Calculations on AlW2 (Fmmm) with PET-OMat-S (machine-learned potential) yield a bulk modulus of 212 GPa.

With SevenNet-0 (machine-learned potential), we obtain for NiCoAsP (P3m1, trigonal) ((3,3) superlattice) a volume of 13.1 Å³/atom.

With GGA-PBE, we obtain for SnZrSrBaO6 (Pmmm, orthorhombic) ((1,1) superlattice) a mean electron effective mass of 0.40 m_e.

Calculations on a 2D sheet of PbSe (bilayer, parallel stacking, Pb above a hollow site) with HSE (remark: doubtful) yield an ionization energy of 6.28 eV.

Calculations on AlGa3As4 (Amm2, orthorhombic) with r²SCAN yield a density of 4.883 g/cm³, a mean distance to the nearest neighbour of 2.453 Å, a lattice constant a of 4.011 Å, a lattice constant b of 8.025 Å, a lattice constant c of 11.32 Å and a mean distance from As to its 4 nearest neighbours of 2.455 Å.

With r²SCAN, we obtain for Mg3Zn3SSe5 (Cm) (2 + 2 superlattice) a volume of 23.8 Å³/atom.

Calculations on BaSrCd4As4 (P-3m1) (2 + 2 superlattice) with r²SCAN yield a volume of 26.8 Å³/atom.

With GGA-PBEsol, we obtain for Nb2Ti2ZrHfN6 (P3m1, trigonal) ((1,1) superlattice) a calculated band gap of 0.00 eV.

Calculations on HgZnCd2Se2Te2 (Pm, monoclinic) ((1,1) superlattice) with mBJ yield a calculated band gap of 1.07 eV.

With GGA-PBEsol, we obtain for Si2SnGe (Pmm2, orthorhombic) ((2,2) superlattice) a volume of 24.0 Å³/atom.

With PET-OMat-S (machine-learned potential), we obtain for GaInSb2 (P3m1, trigonal) ((2,2) superlattice) a volume of 33.3 Å³/atom.

Calculations on a sheet of Bi2Se2Te (two layers, parallel, Se over Se) with vdW-DF-cx yield a binding energy of the two layers of 0.211 J/m².

Calculations on a 2D sheet of HfSTe (two monolayers in the same orientation, sulfur above hafnium) with LDA (VWN) yield a density of states within about 0.2 eV of the Fermi level of 0.337 states/eV per atom.

Calculations on a sheet of MnBi2Te4 with HSE03 yield an electron affinity of 3.83 eV.

With PBE+D3(BJ), we obtain for a 2D sheet of MgCl2 (bilayer, parallel stacking, Cl over Cl) a lattice constant a of 3.622 Å, a mean distance to the nearest neighbour of 2.506 Å, a height between the outermost atoms of 9.164 Å and a spacing of the two layers' centres of 6.399 Å.

Calculations on BaFCl (P4/nmm) with GGA-PBEsol yield a formation energy of -3.34 eV/atom.